First-principles data

According to r2SCAN, Na2In2TeS6 (C2/m) has a VB1–VB2 splitting of 0.56 eV. At the r2SCAN level, ordered Mg0.5Hg0.5S (No. 166) shows a VB1–VB2 splitting of 0.00 eV. According to r2SCAN, Br4ClN5Sr10 (No. 166) has a VB1–VB2 splitting of 0.00 eV. At the r2SCAN+rVV10 level, BCl4Tl (No. 114) shows a VB1–VB2 splitting of 0.00 eV.